Calculations on a surface S atom (bonded to Ge, and to Ti of the adsorbate; 0.2 Å below the adsorbate-free surface's top heavy atom) beside the adsorbed product of the step S-H* + TiCl4 → S-TiCl3* + HCl on (2×1)-reconstructed Ge(100) surface with one Ge–SH and one Ge–H per dimer, all Ge–SH on the same side of the row (θ = 0.78 nm⁻²) with r2SCAN on r2SCAN+rVV10 geometries (remark: the product may have lower forms) yield a S Bader charge (ground state) of -0.80 e and a Bader charge on core-ionised S, counting the hole's positive charge of -0.53 e. With DFT-r2SCAN, we obtain for interstitial S (Sᵢ) diffusion in ruthenium (Ru) [P6₃/mmc, No. 194] (highest-energy TS for 3D migration, S neighbors: 3 Ru) a Bader charge on S of -0.39 e and a QTAIM atomic basin volume of S of 10.6 Å3.